r²SCAN run on tetragonal Ta₂Co [I4/mcm], (101) surface, spin polarization neglected finished: E_vac − E_F = 4.3 eV
PBEsol run on monoclinic Zr₅N₆ [C2/m], (10-1) surface finished: E_vac − E_F = 2.9 eV
r²SCAN run on Ca4Rh3 [C2/c], (110) surface finished: E_vac − E_F = 2.9 eV
r²SCAN run on rhombohedral Ta₆Zn₇ [R-3m], (20-25) surface finished: E_vac − E_F = 4.3 eV
r²SCAN run on orthorhombic Sc₃ReO [Cmcm], (010) surface finished: E_vac − E_F = 3.4 eV
r²SCAN run on MnB [Cmcm], (101) surface finished: E_vac − E_F = 4.9 eV
r²SCAN run on SmNbB4 [P6/mmm], (11-24) surface finished: E_vac − E_F = 3.4 eV
r²SCAN run on tetragonal Nd₅GeSe₄ [I4/m], (310) surface finished: E_vac − E_F = 2.7 eV